Calculated properties

| compound | symmetry | system | method | average nearest-neighbor distance ⟨d$_{NN}$⟩ [Å] | average Cs-site bond length (6 nearest neighbors) [Å] |
|---|---|---|---|---|---|
| K2CsI3 | P-3m1, no. 164 | on the lattice of RbK2I3 | r2SCAN meta-GGA | 3.556 | 3.782 |